DFT results

Within r2SCAN, Ca4AlGa3O10 [Fmm2] is found to have a cell volume per atom of 12.1 Å3/atom.
Cu2TiZn [Fm-3m] was studied in LDA, where its cell volume per atom equals 12.4 Å3/atom.